palladium monosilicide (Pnma), 0.2 at% Si above stoichiometry by PBEsol + dilute-defect thermodynamics (remark: the same calculation in r2SCAN missed its lab check on diffusion in compounds) → effective activation energy for diffusion via Pd vacancies along the b axis at 300 °C (formation + migration) 1.71 eV, effective activation energy for diffusion via Si vacancies along the b axis at 300 °C (formation + migration) 2.71 eV, Arrhenius activation energy of D_b for the Pd antisite-vacancy pair at 300 °C, including defect formation and migration 5.87 eV, sum of effective formation and migration energies for Pd interstitial diffusion along b at 300 °C 4.19 eV, sum of effective formation and migration energies for Si interstitial diffusion along b at 300 °C 2.58 eV
gas-phase dissociative electron attachment e⁻ + BCl2(NMe2) → BCl(NMe2) + Cl⁻ by r²SCAN-D4//ωB97X-D3(BJ) (remark: not checked against measurements) → minimum energy thermochemically required for the reaction at 0 K 1.42 eV
*CH3C(CH)CHC(CH3)CH2O → *CH3C(C)CHC(CH3)CH2O + *H over Ru(10-11) by harmonic transition-state theory on rev-vdW-DF2 (remark: this method missed its lab check on barriers) → log10 of the forward rate coefficient in s⁻¹ at 200 °C 9.8, log10 of the forward rate coefficient in s⁻¹ at 300 °C 10.4, log10 of the forward rate coefficient in s⁻¹ at 400 °C 10.8, log10 of the reverse rate constant in s⁻¹ at 300 °C, per site at unit coverages 5.3
reaction MoH2Cp2* → MoH2(Cp)* + (Cp)* on Mo(110) precovered with 11.4 H per nm², lateral cell area: 1.75 nm² by optB88-vdW//rev-vdW-DF2 (remark: the same calculation in rev-vdW-DF2 missed its lab check on clean surfaces' barriers) → energy of the activated complex relative to the reactant in the gas phase -3.20 eV